Simulation summary

crystal; space group; case; functional; remark; result; observed
rocksalt titanium(III) nitride; -; under uniaxial strain of +3% in the [001] direction, other dimensions fixed; PBEsol; -; theoretical bandgap 0.0 eV; unstrained TiN (rock-salt (B1), Fm-3m): band gap 0 eV (a metal, no gap)
K2AgMnF6; Fm-3m; -; PBEsol; -; "a-axis length 8.495 Å; calculated density 3.846 g/cm³; average nearest-neighbour interatomic distance 2.187 Å"; -
CdZnS2; P3m1; ε_biax = +3% in the (10-10) plane, all other strains zero; HSE06@PBE; -; theoretical bandgap 2.1 eV; -
copper cobalt tin selenide (Cu2CoSnSe4); Fmm2; -; LDA; -; magnetic moment 0.0 μB/atom; -
CrTaSe4; -; sheet, +1.6% uniaxial strain along a shortest lattice vector; optB88-vdW; -; "density of states N(E) averaged over approximately EF ± 0.2 eV 0.357 states/eV per atom; degree of spin polarisation around EF 10.28 %; largest on-site spin moment 2.556 μ_B"; -
Ba2ZrTiO6; Fm-3m; biaxial ε∥ = +0.8%, (110) plane; SevenNet-l3i5+D3(BJ) (machine-learned potential); -; "strain-induced change in total energy 1.742 meV per atom; mean in-plane stress σ∥ (positive = tensile) 2.466 GPa"; -
Ba2AlNbO6; P4/mmm; -; MACE-MPA-0 (machine-learned potential); without LO-TO splitting; maximum zone-center phonon frequency (no LO-TO splitting) 631 cm⁻¹; -
AuGaO2; P3m1; in the AuAlO2 lattice; PBE; -; average Fermi velocity 1.312 10⁵ m/s; -
NbSe2; -; sheet, -2.4% uniaxial strain in its plane, at right angles to a shortest lattice vector; rSCAN; -; electron work function 5.7 eV; -
NiAu2Cu; C2/m; pressure: 3 GPa; revPBE; doubtful; density of states N(E) averaged over approximately EF ± 0.2 eV 0.556 states/eV per atom; -
CaCdBr4; P2/m; +3% uniaxial strain along [001], other dimensions held; PBE+D3(BJ); without LO-TO splitting; maximum zone-center phonon frequency (no LO-TO splitting) 222 cm⁻¹; -
10H-SiC; P3m1; -2% uniaxial strain along [0001]; Vashishta (force field); -; "strain-induced change in total energy 4.060 meV per atom; σ_uniaxial (tensile > 0) -6.152 GPa"; -